Calculated properties

formula & symmetry & case & method & remark & result \\
\hline
Ir(111) surface with a 1/4 ML (2×2) oxygen overlayer in fcc hollow sites & - & N atom (bonded to N, and to Ir of the surface) of intact adsorbed N2O, surface coverage 0.98 nm⁻² & r²SCAN on r²SCAN+rVV10 geometries & at best metastable, as a reacted form is lower & Bader atomic charge q(N) in the electronic ground state 0.18 e; Bader charge on N in the core-hole state, including the charge of the hole -0.51 e; increase in the adsorbate's Bader electron population with the core hole (an overestimate of the charge transfer) 0.78 \\
TaN (tantalum mononitride) & P$\bar{6}$m2 & WC prototype & r2SCAN & - & Bader charge of N (on the site beside 6 Ta) -1.64 e; Bader charge of Ta (on the site beside 6 N) 1.64 e \\
bare AlN(10-10) & - & surface N atom (bonded to 3 Al, and to Si of the adsorbate; 0.2 Å above the adsorbate-free surface's top heavy atom) beside reacted SiMe4 (split into C3H9Si (on Al and N) and CH3 (on Al)), coverage 1.08 per nm² & r²SCAN on r²SCAN+rVV10 geometries & other products may be lower & Bader atomic charge q(N) in the electronic ground state -2.39 e; Bader charge on N in the core-hole state, including the charge of the hole -1.78 e \\
hydroxylated m-HfO$_{2}$($\bar{1}$11) slab with 2.3 singly coordinated and 2.3 bridge-bonded OH groups per nm² of surface & - & N atom (in C4H11HfN2; bonded to 2 C and Hf, and to Hf of the surface; N-C 1.46 to 1.48 Å, N-Hf 2.15 Å, N-surface Hf 2.27 Å) of the adsorbed product of the step O-Hf(NMe2)3* → O-Hf(NMe2)(NMeCH2)* + HNMe2 (earlier: Hf(NMe2)4 binds at O-H and loses NMe2 as HNMe2), surface coverage 0.76 nm⁻² & r²SCAN on r²SCAN+rVV10 geometries & the product may have lower forms & Bader atomic charge q(N) in the electronic ground state -1.29 e; Bader charge on N in the core-hole state, including the charge of the hole -1.20 e; increase in the adsorbate's Bader electron population with the core hole (an overestimate of the charge transfer) 0.27 \\
4H-SiC(0001), with one H on each top Si atom & - & N atom (in N2, which has no bond to the surface; bonded to N; accepting an H bond from O; one of 2 alike) of reacted N2O (split into N2 (with no bond to the surface) and OH (with H from the slab, on Si)), coverage 1.02 per nm² & r²SCAN on r²SCAN+rVV10 geometries & other products may be lower; less sure, as electrons probably drifted into a level that the hole pulls down; a charge-transfer final state, so the main line may lie higher & Bader charge on N in the core-hole state, including the charge of the hole -0.60 e; increase in the adsorbate's Bader electron population with the core hole (an overestimate of the charge transfer) 0.50 \\
bare (110)-oriented tungsten surface & - & N atom (in C8H23N4Ti; bonded to 2 C and Ti) of reacted Ti(NMe2)4 (split into C8H23N4Ti (on W) and H (on W)), surface coverage 0.88 nm⁻² & r²SCAN on r²SCAN+rVV10 geometries & other products may be lower; the hole is probably overscreened in this small cell; a charge-transfer final state, so the main line may lie higher & Bader charge on N in the core-hole state, including the charge of the hole -1.18 e; increase in the adsorbate's Bader electron population with the core hole (an overestimate of the charge transfer) 0.80 \\
c-boron nitride & - & N$_{\mathrm{i}}$ defect, charge state -1 & r2SCAN & - & QTAIM charge of a single N atom 0.0 Å away from the defect centre -1.53 e; QTAIM charge of a single N atom 1.3 Å away from the defect centre -1.53 e; ⟨q$_{Bader}$⟩ over 2 B atoms at 1.4 Å from the defect centre 2.21 e; ⟨q$_{Bader}$⟩ over 2 B atoms at 2.2 Å from the defect centre 2.21 e; ⟨q$_{Bader}$⟩ over 4 N atoms at 2.3 Å from the defect centre -2.20 e; ⟨q$_{Bader}$⟩ over 2 B atoms at 2.5 Å from the defect centre 2.19 e \\
pristine MgO(100) & - & N atom (bonded to 2 C and Zr, and to Mg of the surface; one of 3 alike) of intact adsorbed Zr(NEtMe)4, surface coverage 0.71 nm⁻² & r²SCAN on r²SCAN+rVV10 geometries & - & Bader atomic charge q(N) in the electronic ground state -1.31 e; Bader charge on N in the core-hole state, including the charge of the hole -1.22 e; increase in the adsorbate's Bader electron population with the core hole (an overestimate of the charge transfer) 0.14; initial-state ΔBE(N 1s) range across like atoms (max − min) 0.21 eV \\
bare (110)-oriented molybdenum surface & - & N atom (bonded to 2 C and Si, and to Mo of the surface) of intact adsorbed SiH3(NiPr2), surface coverage 0.89 nm⁻² & r²SCAN on r²SCAN+rVV10 geometries & at best metastable, as a reacted form is lower & Bader atomic charge q(N) in the electronic ground state -1.39 e; Bader charge on N in the core-hole state, including the charge of the hole -1.27 e; increase in the adsorbate's Bader electron population with the core hole (an overestimate of the charge transfer) 0.63 \\
C (carbon) & Fd$\bar{3}$m & N solute atom at an C lattice site, coherent TB on (111),, charge state +1 & r2SCAN & - & Bader charge on N at the site closest to the fault plane -0.88 e; distance between nitrogen and its closest atom, for N on the site nearest the fault plane 1.558 angstrom; net atomic charge of N from Bader analysis, far from the fault -0.89 e; shortest interatomic distance to N at a site far from the fault 1.558 angstrom \\
pristine GaN(10$\bar{1}$0) & - & N atom (in C4H12NSi; bonded to 2 C and Si, and to Ga of the surface) of reacted SiMe3(NMe2) (split into C4H12NSi (on Ga and N) and CH3 (on Ga)), surface coverage 1.01 nm⁻² & r²SCAN on r²SCAN+rVV10 geometries & other products may be lower & Bader atomic charge q(N) in the electronic ground state -1.46 e; Bader charge on N in the core-hole state, including the charge of the hole -1.30 e; increase in the adsorbate's Bader electron population with the core hole (an overestimate of the charge transfer) 0.24 \\
Ru(0001) with a quarter monolayer of atomic oxygen adsorbed at hcp hollows in a (2×2) arrangement & - & N atom (bonded to 2 C and Ta; one of 5 alike) of intact adsorbed Ta(NMe2)5, surface coverage 0.99 nm⁻² & r²SCAN on r²SCAN+rVV10 geometries & - & Bader atomic charge q(N) in the electronic ground state -1.29 e; initial-state ΔBE(N 1s) range across like atoms (max − min) 0.55 eV \\